loss of Cl⁻ from RuCl(CO) on gas-phase electron attachment to leave neutral Ru(CO) by PBE0-D3(BJ)//ωB97X-D3(BJ) (remark: not checked against measurements; a ground state's spin is unsure) → 0 K thermochemical limit for the reaction 0.07 eV
gas-phase ion-pair formation e⁻ + ZrF4(NCMe) → ZrF4⁻ + MeCN⁺ + e⁻, NCMe: acetonitrile by ωB97M-V//ωB97X-D3(BJ) (remark: not checked against measurements) → 0 K thermochemical limit for the reaction 12.07 eV
gas-phase reaction e + RuO2H2 → Ru(O)H2 + O⁺ + 2e by PBE0-D3(BJ)//ωB97X-D3(BJ) (remark: not checked against measurements) → 0 K thermochemical limit for the reaction 18.95 eV
gas-phase DEA pathway from Nb(NH2)3 to the fragment anion NH2⁻ and its neutral counterpart Nb(NH2)2 by PBE0-D3(BJ)//ωB97X-D3(BJ) (remark: not checked against measurements) → 0 K thermochemical limit for the reaction 3.27 eV